Simulation summary

formula; symmetry; method; result
LaIrGe; I4₁md; r2SCAN meta-GGA; enthalpy of formation -0.9 eV atom⁻¹
vacancy-ordered double perovskite Cs₂ZrI₆; -; r2SCAN meta-GGA; ε(0) 8
Cs₂HfF₆; Fm3̄m; r2SCAN meta-GGA; "crystal density 4.72 g/cm3; energy above the convex hull of competing phases 32 meV atom⁻¹; cohesive energy of the solid 5.13 eV atom⁻¹"
Bi4Si3O12; I-43d; r2SCAN meta-GGA; "high-frequency dielectric constant 3.93; wavenumber of the lowest optical phonon at the Γ point 54 cm-1; maximum zone-center phonon frequency with LO-TO splitting 994 cm-1"